Calculated properties

SrCaSSe (R3m) was studied in DFT-LDA, where its volume equals 25 Å³ per atom.
InNiF₆ (R-3) (ε_[0001] = +3%, uniaxial) was studied in r2SCAN meta-GGA, where its mean transverse strain equals -1.512 %.